Computed values

[ωB97M-V//ωB97X-D3(BJ)] gas-phase protolysis Ru(CH3)Cp(CO)2 + N2H4 → Ru(NH2NH)(CH3)(CO)2 + CpH: Eckart transmission coefficient for the highest-energy transition state at 100 °C = 1, Eckart transmission coefficient for the highest-energy transition state at 200 °C = 1, Eckart transmission coefficient for the highest-energy transition state at 300 °C = 1, Eckart transmission coefficient for the highest-energy transition state at 400 °C = 1